Task: estimate the DFT-HSE06 result for N replacing O, with added F, close to the interface of the a-SiO2/a-InGaZnO4 heterostructure, model no. 2 (distance from interface 1 into the amorphous InGaZnO4: 6.4 Å) (remark: one site in one model; a nearby site is lower; a lower state of another sort isn't counted; includes a wider rearrangement of the stack; not checked against measurements).
Answer: binding energy Eb referenced to an isolated F atom, positive for a bound state, with the defect charge unchanged at +1 3.37 eV